| crystal | space group | theory | bulk modulus K [GPa] | experiment |
|---|---|---|---|---|
| Pd₂GeSi | No. 31 | PET-OMAD-S (machine-learned potential) | 147 | - |
| In4GaP5 | Imm2 | PET-OMat-S (machine-learned potential) | 61 | - |
| Eu2Pt2Al5Ga | Amm2 | MACE-MPA-0 (machine-learned potential) | 77 | - |
| RhCo₂ | No. 164 | SevenNet-0 (machine-learned potential) | 215 | - |
| MgZnSnGeO₆ | No. 146 | rigid-ion Morse (force field) | 168 | - |
| SnSi₂Ge₃ | No. 8 | DFT-PBEsol | 71 | - |
| NbVSn2O8 | Immm | SevenNet-0 (machine-learned potential) | 173 | - |
| Al₂SiO₅ | No. 63 | MACE-MPA-0 (machine-learned potential) | 222 | Al2SiO5 (sillimanite, Pnma): bulk modulus = 164 GPa (with K' = 5.0) |
| Sc₄InN₅ | No. 12 | DFT-PBEsol | 205 | - |
| rock-salt ZrC | Fm-3m | DFT-PBEsol | 237 | bulk modulus = 206 GPa (298 K) |
| ThSc | No. 123 | DFT-r2SCAN | 54 | - |
| TiTa₂Si₆ | No. 21 | DFT-PBE | 172 | - |
| MgGeO₃ | No. 12 | MACE-MPA-0 (machine-learned potential) | 110 | MgGeO3 (ilmenite, R-3): bulk modulus = 195 GPa (diamond-anvil powder XRD) |
| CdZnW₂O₈ | No. 3 | PET-MAD-S 1.6 (machine-learned potential) | 134 | - |
| InAlSe₃ | No. 155 | DFT-PBE | 64 | - |
| In₂GaSb₃ | No. 156 | DFT-PBEsol | 45 | - |
| MgGeN2 | R3m | DFT-PBEsol | 138 | - |
| Al | Fm-3m | DFT-PBEsol | 82 | bulk modulus = 76 GPa (fcc, 298 K, from elastic constants) |
| TiV2MoO10 | P4mm | CHGNet 0.3.0 (machine-learned potential) | 49 | - |
| Cd₁₀SeSTe₈ | No. 6 | PET-OMAD-S (machine-learned potential) | 42 | - |
| Ti₂PdZn | No. 99 | PET-OMat-S (machine-learned potential) | 125 | - |
| Cd₃ZnTeSe₃ | No. 160 | DFT-PBEsol | 53 | - |
| ThRhAl | P-62m | DFT-PBEsol | 128 | - |
| Th2Cu | I4/mcm | PET-OMat-S (machine-learned potential) | 65 | - |
| CsRbCd₂Br₆ | No. 225 | rev-vdW-DF2 | 28 | - |
| HfSc₃N₄ | No. 221 | PET-MAD-S 1.6 (machine-learned potential) | 223 | - |
| Ta2NbGe6 | C222 | MACE-MPA-0 (machine-learned potential) | 185 | - |
| Li₂TaNbO₆ | No. 146 | DFT-PBEsol | 121 | - |
| Te | Pm-3m | PET-OMAD-S (machine-learned potential) | 50 | Te (P3121): bulk modulus = 24 GPa |
| Ti₃Ta₂Si₃ | No. 40 | PET-OMAD-S (machine-learned potential) | 160 | - |
| La₂Ni₄Zn₃Ge₃ | No. 191 | PET-OMat-S (machine-learned potential) | 95 | - |
| Al3Cu | Pm-3m | DFT-r2SCAN | 106 | - |